Formula  Space group  Case  Method  Remark  Result
YIn2SnSe4  P2/m, no. 10  Bi(Sn), 1 in 4  HSE06 hybrid DFT  -  density of states within about 0.4 eV of the Fermi level 0.183 states/eV per atom
VCo3Ni4  I4/mmm  (100) surface, 3.4 Å film  PBEsol+SOC  doubtful  work function 4.75 eV
NiRe2O8  P-3m1, no. 164  ultrathin sheet, 2 layers  r²SCAN+rVV10  doubtful  mean electron effective mass 2.93 electron masses
Y6Rh5Cu  Cmmm, no. 65  (010) slab, 21.5 Å film  HSE06 hybrid DFT  -  calculated band gap 0.00 eV
SrPtGa3  Cmcm, no. 63  -  GGA-PBEsol  -  bulk modulus 80 GPa
Ti6TaSiC4  P-6m2, no. 187  -  MS-PBEl  -  density of states within about 0.4 eV of the Fermi level 0.445 states/eV per atom
Sb2OS2  Cmc2_1, no. 36  (100) slab, 5.8 Å film  HISS+SOC  doubtful: the cells may differ in a second way, such as a distortion that only some of them made, so their differences needn't come from the stated change  electron affinity 4.11 eV
AgCu  P4/mmm, no. 123  (110) slab, 6.1 Å film  r2SCAN meta-GGA  -  surface energy 1.24 J/m²